First-principles data

At the r2SCAN level, Sr2Ni3Sb4 [P-4m2] shows a formation energy per atom of -0.60 eV atom⁻¹.
According to PET-MAD-S 1.6 (machine-learned potential), WNb2Pt [Amm2] has a formation energy per atom of -0.21 eV atom⁻¹.
At the PBEsol level, HgIn4P4Te [R3m] shows a formation energy per atom of -0.17 eV atom⁻¹.
At the HSE06 level, Ca3HfMn2O9 [P-3m1] shows a formation energy per atom of -2.67 eV atom⁻¹.
According to MACE-MPA-0 (machine-learned potential), AuAgCu2In [R3m] has a formation energy per atom of 0.12 eV atom⁻¹.
According to HSE06, RhNiCu2Al4 [Imm2] (remark: doubtful: it includes the strain energy of another functional's geometry) has a formation energy per atom of -0.63 eV atom⁻¹.
According to MACE-MPA-0 (machine-learned potential), In3BP3As [P3m1] has a formation energy per atom of 0.08 eV atom⁻¹.
According to r2SCAN, Cd2GaBiO6 [R3] has a formation energy per atom of -1.36 eV atom⁻¹.